r2SCAN on HSE06 geometries run on aluminum nitride, pair made of a Sc substitutional on Al and an Y substitutional on Al, spin-1/2 center with charge -1 and roughly C1 symmetry finished: combined contribution of all aluminum atoms to the net spin magnetisation = 0.20 electrons, combined contribution of all nitrogen atoms to the net spin magnetisation = 0.25 electrons, combined contribution of all scandium atoms to the net spin magnetisation = 0.33 electrons, combined contribution of all yttrium atoms to the net spin magnetisation = 0.21 electrons
r2SCAN on HSE06 geometries run on α-Al2O3 [R-3c], Ni on Al's site, charge -1, spin 1, about C3 symmetry finished: combined contribution of all aluminum atoms to the net spin magnetisation = 0.00 electrons, combined contribution of all nickel atoms to the net spin magnetisation = 1.66 electrons, combined contribution of all oxygen atoms to the net spin magnetisation = 0.33 electrons